Task: estimate the DFT-PBEsol result for rubidium indium bismuth bromide (Rb2InBiBr6) (space group Fm-3m) (remark: doubtful: the gap is so narrow that the bands may be inverted).
Answer: hole effective mass (harmonic mean over directions) 0.025 m_e

Q: What does BEEF-vdW give for intermetallic Mn5Pt3 (space group P4/mmm) (remark: doubtful: it includes the strain energy of another functional's geometry)?
A: The ΔE_f is -0.10 eV per atom.

Q: What does DFT-r2SCAN give for CaCdPH (space group P63mc)?
A: The theoretical minimum direct energy gap is 1.945 eV.

Task: estimate the DFT-PBEsol result for Tl2CaSe2O8 (space group R-3m).
Answer: atomic volume 15.6 Å3/atom

Q: What does TASK give for alpha-Cs2CdI4 (space group P21/m)?
A: The theoretical electronic band gap is 4.39 eV.

Task: estimate the PBE0@PBE result for Ba2ZnWO6 (barium zinc tungstate) (space group Fm-3m) (lattice parameters set to Sr2ZnWO6 values).
Answer: theoretical minimum direct energy gap 5.703 eV

Q: What does DFT-PBEsol give for intermetallic Mn2CoMg (space group F-43m) (remark: not the ground state; without LO-TO splitting)?
A: The highest optical phonon frequency at Γ is 347 cm-1.

Q: What does DFT-r2SCAN give for intermetallic Fe3Co2Mn (space group P-3m1)?
A: The mass per unit volume is 8.033 g/cm^3, the ⟨d_NN⟩ is 2.450 Å, the length of lattice vector a is 4.059 Å, the cell parameter along the c axis is 4.931 Å and the ⟨d⟩ from the Mn site to its 8 NNs is 2.493 Å.

Q: What does DFT-r2SCAN give for AuPd5 (space group C2/m) (at 16 GPa)?
A: The mean density of states in a window of roughly ±0.2 eV centred on E_F is 1.538 states/eV per atom.

Q: What does DFT-r2SCAN give for intermetallic LiVPtCd (space group F-43m)?
A: The average electron effective mass is 0.44 m_e.

Task: estimate the MACE-MPA-0 (machine-learned potential) result for wurtzite-derived Mg2PN3 (-1.2% equibiaxial strain in (100)).
Answer: energy relative to the unstrained structure 2.671 meV atom⁻¹ and avg. in-plane stress (+ = tension) -3.227 GPa

Q: What does PET-OMAD-S (machine-learned potential) give for strontium selenide (Sr2Se3) (space group P-1)?
A: The modulus of rigidity (Hill average) is 16.53 GPa, the VRH Young's modulus is 43.65 GPa, the ν_VRH is 0.321, the polycrystalline longitudinal elastic wave velocity v_l is 3.649 km s⁻¹, the aggregate shear-wave velocity V_S is 1.875 km s⁻¹ and the Debye temperature Θ_D from the average sound velocity is 203.2 K.

Task: estimate the DFT-r2SCAN result for TaNbRu4Co2 (space group Pmm2).
Answer: mean density of states in a window of roughly ±0.2 eV centred on E_F 1.033 states/eV per atom

Task: estimate the DFT-PBEsol result for Rb2GeH5F (space group I4mm).
Answer: lowest Γ-point phonon frequency excluding acoustic modes (imaginary reported as negative) 70.37 cm-1

Task: estimate the DFT-PBEsol result for platinum molybdenum oxide (PtMoO4) (space group P2_12_12).
Answer: atomic volume 11.0 Å3/atom

Task: estimate the DFT-PBEsol result for Ge3Si2C3 (space group Fmm2).
Answer: length of lattice vector a 6.708 Å, cell length b 6.797 Å, cell parameter along the c axis 9.415 Å, mass per unit volume 4.798 g/cm^3 and ⟨d_NN⟩ 1.994 Å